r²SCAN run on Nd2O3 (P-3m1, No. 164) finished: m_e* = 0.81 m₀
r2SCAN+rVV10 run on CrLa6Ge2Se14 (P1, No. 1) finished: m_e* = 2.30 m₀
r2SCAN+U run on Sn2CeLiBr8 (P2/m, No. 10) finished: m_e* = 50.00 m₀
r²SCAN run on ErAcNpO6 (P-31c) finished: m_e* = 32.00 m₀
r2SCAN+rVV10 run on AgS2O6F2 (P-1) finished: m_e* = 11.00 m₀
HSE06 with spin–orbit coupling run on Sb2TeSe2 (R3m) finished: m_e* = 0.19 m₀
r2SCAN+rVV10 run on CaBaAsCl (R3m, No. 160) finished: m_e* = 0.49 m₀
r²SCAN run on IrPb3O7 (Cmcm, No. 63) finished: m_e* = 1.10 m₀